When the (110) surface of zinc-blende indium arsenide is calculated with DFT (r2SCAN), the adsorption energy of whole CH4 in r2SCAN is -0.10 eV. When the (113) surface of Ir3Pt19Cu2Si12 [P-42m] is calculated with DFT (r2SCAN), the adsorption energy of whole CH4 in r2SCAN is -0.13 eV. We ran DFT (r2SCAN) on the (0001) surface of Ta27Fe24Si [R-3m] and found that its adsorption energy of whole CH4 in r2SCAN is -0.27 eV. When the (010) surface of Y3Ru [Pnma] is calculated with DFT (r2SCAN), the adsorption energy of whole CH4 in r2SCAN is -0.13 eV.